Simulation summary

YAlO3 (Pnma), neutral Al vacancy, Al-rich by DFT (r2SCAN) -> formation energy 13.0 eV
In2SeS2 (Cc), neutral sulfur-site vacancy, S-rich by DFT (r2SCAN) -> formation energy 1.7 eV
Zn3Al2Se6 (C2), neutral Se vacancy, Se-rich by r2SCAN+rVV10 -> formation energy 3.4 eV
Hg2CuBSe4 (I-4), neutral copper-site vacancy, Cu-rich by DFT (r2SCAN) -> formation energy 0.4 eV
InAsSe (Cmcm), neutral indium-site vacancy, In-rich by r2SCAN+rVV10 -> formation energy 1.5 eV
MoZrN2 (P6_3/mmc), neutral nitrogen-site vacancy, N-rich by DFT (r2SCAN) -> formation energy 1.1 eV
ZnSrO2 (Pnma), neutral strontium-site vacancy, Sr-rich by DFT (r2SCAN) -> formation energy 8.0 eV
Ag2HgGeTe4 (I-4), neutral Ge vacancy, Ge-rich by r2SCAN+rVV10 -> formation energy 1.8 eV
K2In7Bi (P-4m2), neutral In vacancy, In-rich by r2SCAN+rVV10 -> formation energy 0.5 eV
HfSiO4 (I4_1/amd), neutral hafnium-site vacancy, Hf-rich by DFT (r2SCAN) -> formation energy 20.2 eV
ZrMgO3 (P2_1/c), neutral oxygen-site vacancy, O-rich by DFT (r2SCAN) -> formation energy 7.0 eV
TlRuLa3 (P6_3/m), neutral lanthanum-site vacancy, La-rich by DFT (r2SCAN) -> formation energy 2.2 eV
InPt3Mg2 (Cmmm), neutral magnesium-site vacancy, Mg-rich by DFT (r2SCAN) -> formation energy 2.2 eV
CaPdIn (Pnma), neutral Ca vacancy, Ca-rich by DFT (r2SCAN) -> formation energy 2.7 eV
AuPd2Zr2 (Cmcm), neutral palladium-site vacancy, Pd-rich by DFT (r2SCAN) -> formation energy 2.2 eV
GeAs4Se8 (F-43m), neutral germanium-site vacancy, Ge-rich by r2SCAN+rVV10 -> formation energy 1.6 eV
AgMg2GaS4 (Pmn21), neutral Mg vacancy, Mg-rich by DFT (r2SCAN) -> formation energy 6.0 eV
InAlN2 (Pna21), neutral Al vacancy, Al-rich by DFT (r2SCAN) -> formation energy 9.7 eV
SnPb3Te4 (P4/mmm), neutral tellurium-site vacancy, Te-rich by r2SCAN+rVV10 -> formation energy 2.3 eV
AuK3Te (Cmcm), neutral potassium-site vacancy, K-rich by DFT (r2SCAN) -> formation energy 2.6 eV
Ti3AlN4 (Pm-3m), neutral nitrogen-site vacancy, N-rich by DFT (r2SCAN) -> formation energy 2.6 eV
Ag4CdGe2S7 (Cc), neutral Cd vacancy, Cd-rich by DFT (r2SCAN) -> formation energy 2.9 eV
NbMnSr2O6 (I4/m), neutral manganese-site vacancy, Mn-rich by r2SCAN+U -> formation energy 5.4 eV
Zr8ON2 (C2/m), neutral nitrogen-site vacancy, N-rich by DFT (r2SCAN) -> formation energy 4.5 eV